Calculated properties

Compound & Case & Functional & Remark & Result \\
\hline
fluorinated wz-ZnO(10$\bar{1}$0), 11.9 F nm⁻² & ligand transfer F* + AlCl(CH3)2 → Cl* + AlF(CH3)2, which hands Cl to a top Zn atom (originally bonded to 4 F and 1 O; already with 1 Cl in place of as many F), A = 1.34 nm² per surface cell & rev-vdW-DF2//r2SCAN+rVV10 & r2SCAN+rVV10 missed its lab check on barriers; a higher saddle may lie on the way; a lower path may exist; a more strongly bound state lies off this path; the surface is metastable, as it has a lower form & overall barrier (largest rise from any state to a later one, desorption included) 1.36 eV \\
gaseous butanal & C atom (bonded to 3 H and C), gas phase, single molecule & all-electron r2SCAN ΔSCF on r2SCAN+rVV10 geometries & - & core-level C 1s binding-energy shift (relative to C bonded to 4 H in gaseous CH4) -0.06 eV \\